Calculated properties

bare TiN(100) surface, reaction SiMe2(tBu)(NMe2) → C8H20NSi* + H* (by C-H scission, with the H going to the surface's N; SiMe2(tBu)(NMe2) = (tert-butyl)(dimethylamino)dimethylsilane), 1.16 nm² supercell, gas pressure 10 Pa by transition-state theory on r2SCAN+rVV10 (remark: this method missed its lab check on sticking probabilities; the product can fall back, so it assumes a further step that takes 1 s; with estimated vibrations) => log10(net TOF / s⁻¹) at 150 °C, without competing reactions -12.6, log10(net TOF / s⁻¹) at 250 °C, without competing reactions -13.1, log10(net TOF / s⁻¹) at 350 °C, without competing reactions -13.4, log10(net TOF / s⁻¹) at 450 °C, without competing reactions -13.5
clean W(110), C atom (in C5H5; bonded to H and 2 C, and to 2 W of the surface) of the adsorbed product of the step RuCp2 → Ru(C5H5)* + C5H5*, at a coverage of 0.88/nm² by r2SCAN ΔSCF on r2SCAN+rVV10 geometries (remark: not checked against measurements; the product may have lower forms) => C 1s XPS chemical shift vs. C bonded to H, 2 C and Ru in RuCp2 vapor with the work function of the adsorbate-free surface added -0.90 eV, initial-state part of the C 1s shift (relative to C bonded to H, 2 C and Ru in gaseous RuCp2, after adding the adsorbate-free surface's work function) 1.71 eV, final-state (screening) part of the C 1s shift (relative to C bonded to H, 2 C and Ru in gaseous RuCp2, after adding the adsorbate-free surface's work function) -2.61 eV
gas-phase dissociative electron attachment e⁻ + Sn(allyl)2 → Sn(allyl) + allyl⁻ by B2GP-PLYP-D3(BJ)//ωB97X-D3(BJ) (remark: not checked against measurements) => thermochemical threshold E_th(0 K) 1.37 eV
CH₃C(C)(CH₂)NH₂* dissociation to CH₃C(CH₂)NH₂* + C* on β-Mo₂N(001) (Mo/N termination) by rev-vdW-DF2 (remark: this method missed its lab check) => reaction barrier measured from the adsorbed reactant 0.74 eV
am-InGaZnO₄, O atom (neighbours Ga at 1.84 Å (which has 4 O), Zn at 1.91 Å (4 O), Zn at 1.91 Å (4 O); 3.47 Å from the defect) at an O vacancy holding one H (charge -1; as H on metal; the missing O was bonded to 2 Ga and 1 Zn; nearest metals In at 2.0 Å, In at 2.1 Å, In at 2.4 Å, Ga at 2.8 Å and Ga at 3.5 Å) by HSE06 on r2SCAN geometries (remark: such values missed their lab check; a learned potential made the glass; it may ionize in a larger cell; metals trap two of the electrons, and in HSE06 such forms are almost never as stable as charge +1) => electric quadrupole coupling constant C_Q of the O-17 nucleus 4.71 MHz, quadrupolar asymmetry parameter η_Q 0.66
fourth transition state in the aqueous cleavage of the Sn-O bond of Sn(CH3)(OH)2-OSn(OH)2CH3 (a cluster model of a tin-oxo resist) by two HF, 3 further explicit waters, etchant at 1 mol/L, its parts already together, a path on which the metal first binds the new group; at this point: 3 H transfers by B3LYP-D4/C-PCM => r(Sn–O_leaving) 2.016 Å, unsigned wavenumber of the imaginary mode 409 cm⁻¹
indium- and gadolinium-codoped wurtzite AlN, with 4.17% and 4.17% of cation sites occupied, respectively, cell and ions relaxed to zero stress, single Al₄₄In₂Gd₂N₄₈ SQS cell by r2SCAN+rVV10 => longitudinal bulk acoustic wave velocity along the c axis, open circuit 9.95 km/s
amorphous In-Ga-Zn oxide (In:Ga:Zn = 5:1:6), In atom (bonded to 5 O at 2.08 to 2.22 Å), defect-free, quenched sample 2 by DFT (r2SCAN) (remark: such values missed their lab check, which had only other elements; a learned potential made the glass) => ¹¹⁵In quadrupolar coupling constant C_Q -173 MHz, quadrupolar asymmetry parameter η_Q 0.49
α-Al₂O₃ (0001) (hydroxylated, bridging OH: 15.3 nm⁻²), surface O atom (bonded to 2 Al, and to Hf of the adsorbate; accepting an H bond from O; level with the adsorbate-free surface's top heavy atom) beside the adsorbed product of the step O-Hf(NEtMe)3* + H2O → O-Hf(NEtMe)2(OH)* + HNEtMe (earlier: Hf(NEtMe)4 binds at O-H and loses NEtMe as HNEtMe), at a coverage of 0.73/nm² by r2SCAN+rVV10 (remark: the product may have lower forms) => smallest bond length d(O–Al) 1.79 Å, O-Al bond length (max) 1.90 Å, O–Hf bond length to the adsorbate 2.05 Å, length of the hydrogen bond accepted from oxygen, measured between H and the acceptor 2.16 Å
gaseous SiMe3(OPh)⁺, doublet, cation of: trimethyl(phenoxy)silane by ωB97X-D3(BJ) => center-to-ligand Si-C separation 1.851 Å, d(Si–O) 1.779 Å, smallest carbon–silicon–carbon angle 114 degrees, largest angle subtended at Si by two C atoms 115 degrees, smallest carbon–silicon–oxygen angle 101 degrees, max. bond angle C-Si-O 106 degrees
amorphous Ga2O3, Ga atom (bonded to 5 O; 3.51 Å from the defect) at an O vacancy (charge 0; the missing O was bonded to 3 Ga; nearest metals Ga at 1.5 Å, Ga at 1.7 Å, Ga at 2.0 Å, Ga at 2.8 Å and Ga at 3.1 Å) by DFT (r2SCAN) (remark: not checked against measurements; a learned potential made the glass; with the core hole its sign may differ) => initial-state gallium 1s core-electron binding energy minus its mean value in the film without defects -0.19 eV, initial-state Ga 1s core-level shift (CLS) from the same atom's binding energy in the pristine structure -0.01 eV
a Si dangling bond (backed by three C) near the interface of SiO2 on the polar faces of 4H-SiC (model 3), 0.7 Å into the 4H-SiC from interface 1, the Si face, (0001), of 4H-SiC against SiO2 by TASK (remark: one site in one model; shallow levels aren't counted) => equilibrium charge state for E_F = E_VBM of 4H-SiC 1 e, thermodynamically stable charge state with the Fermi level at the 4H-SiC CBM -1 e
C₂H₂(a) → CHC(a) + H(a) on the (110) face of CsCl-prototype RuSi terminated by both Ru and Si by harmonic transition-state theory on rev-vdW-DF2 (remark: this method missed its lab check on barriers) => log10(k_f/s⁻¹) at 200 °C 2.6, log10(k_f/s⁻¹) at 300 °C 4.6, log10(k_f/s⁻¹) at 400 °C 6.0, common logarithm of the rate constant of the back reaction in s⁻¹ per site, at 300 °C and unit coverages 5.8, log10 of the reactive sticking probability at 300 °C 0.0
an adlayer of atomic Cl on Sc/Si-terminated ScSi(010) (axes c < a < b), 1.16 nm² cell by RPBE//rev-vdW-DF2 (remark: not checked against measurements; the program warned about an electronic state) => ΔE_f per adsorbate at 0.9 nm^-2 vs. Cl₂(g), mean -3.18 eV, ΔE_f per adsorbate at 3.4 nm^-2 vs. Cl₂(g), mean -3.07 eV, ΔE_f per adsorbate at 5.2 nm^-2 vs. Cl₂(g), mean -2.88 eV, ΔE_f per adsorbate at 6.9 nm^-2 vs. Cl₂(g), mean -2.74 eV, ΔE_f per adsorbate at 7.7 nm^-2 vs. Cl₂(g), mean -2.53 eV
[Al(C₄H₅O₆)(H₂O)₄]²⁺(aq) ⇌ [Al(C₄H₄O₆)(H₂O)₄]⁺(aq) + H⁺(aq), ligand, in any protonation state: L-tartrate by LC-ωPBE-D3(BJ)/SMD//B3LYP-D4 with no outer waters and a literature proton hydration energy (remark: the same calculation in ωB97M-V/SMD missed its lab check; the method's mean absolute error on like measurements is 4.1 log units) => pKa (25 °C) -3.5
amorphous In-Zn-O with In:Zn = 1:1, O atom (bonded to 3 In; 3.80 Å from the defect) at an O vacancy holding two H (charge 0; as two H on metals; the missing O was bonded to 4 In; nearest metals In at 2.1 Å, In at 2.2 Å, In at 2.2 Å, In at 2.3 Å and Zn at 3.5 Å) by LAK on r2SCAN geometries (remark: such values missed their lab check; a learned potential made the glass) => electric quadrupole coupling constant C_Q of the O-17 nucleus 4.00 MHz
single P atom adsorbed on a suspended h-BN monolayer by dielectric-dependent range-separated hybrid r2SCAN (remark: the conduction band edge is a weakly bound state; such values missed their lab check) => donor ionization energy (+/0) 5.78 eV, charge-state transition level (0/-) under the CBM 2.23 eV
gas-phase reaction WCl5(PH3) → WCl5 + PH3 by PBE0-D3(BJ) => reactant W-P distance to the leaving group 2.565 Å, total WMBO to the leaving ligand 0.51, relaxed force constant of the dissociating bond 107 N/m, Bader charge of the leaving ligand in the reactant 0.22 e, electronic dissociation energy to unrelaxed fragments 139 kJ mol⁻¹
amorphous HfO2 with 6.7 OH per nm², reaction O-H* + Ru(tmm)(CO)3 → O-Ru(CO)3(tmm·H)* (Ru(tmm)(CO)3 = tricarbonyl(trimethylenemethane)ruthenium) at a full inhibitor layer of trimethoxy(propyl)silane (bound by Si(nPr)(OMe)3 + H* → SiC5H13O2* + CH4O; 2.5 per nm²), 1.19 nm² cell by optB88-vdW//r2SCAN+rVV10 (remark: not checked against measurements; from a constrained structure, not a true saddle; one patch of a glass that a learned potential made) => apparent barrier (transition state vs. separated reactants) 2.92 eV, energy barrier with respect to the adsorbed state 3.59 eV, inhibitor-induced shift in transition-state energy (inhibited minus uninhibited surface, each at its best site) 2.67 eV
clean Ru(0001), surface Ru atom (bonded to 9 Ru, and to Co of the adsorbate; level with the adsorbate-free surface's top heavy atom; one of 3 alike) beside the adsorbed product of the step Co(C5H5)(CO)* → Co(C5H5)* + CO* (earlier: CoCp(CO)2 dissociates at its bond to CO), at a coverage of 0.99/nm² by r2SCAN on r2SCAN+rVV10 geometries (remark: not fully relaxed in its magnetic state; may be in another magnetic state; the product may have lower forms) => ground-state Bader charge of Ru -0.04 e, q_Bader(Ru) with the core hole (hole charge included) -0.34 e
Si(110) covered with hydrogen except at the reacting site, band of the bend of SiH bonded to Ge (mixed with the bend of H bonded to two Si; one mode per cell) at the reacting site after the step SiH2Cl* → SiH* + HCl(g) (at two bonded surface atoms (Ge-SiH2Cl and Ge-H)), cell area 1.3 nm² by r2SCAN+rVV10 (remark: not checked against measurements; this method's intensities are noisy on Si and Ge, and weak ones by twofold or more; the product may have lower forms) => infrared intensity per cell for polarization perpendicular to the surface 3.1 km/mol
the reaction Al(hfac)(CH3)2* → Al(CH3)2* + hfac* on Rh(111), hfac: hexafluoroacetylacetonate by rev-vdW-DF2 (remark: this method missed its lab check; DFT didn't follow the whole path) => E_TS − E(gas-phase reactant) -1.55 eV
gaseous GeEtCl, name: chloro(ethyl)germanium by ωB97X-D3(BJ) => center-to-ligand Ge-C separation 1.981 Å, d(Ge–Cl) 2.192 Å, angle C-Ge-Cl 96 degrees
Ta(CH3O)5 adsorbed on Al-terminated Al3Ta(110) precovered with 17.2 Al per nm², 1.86 nm² cell by RPBE//rev-vdW-DF2 (remark: the same calculation in rev-vdW-DF2 missed its lab check on clean surfaces) => adsorbate binding energy (negative = attractive) -0.15 eV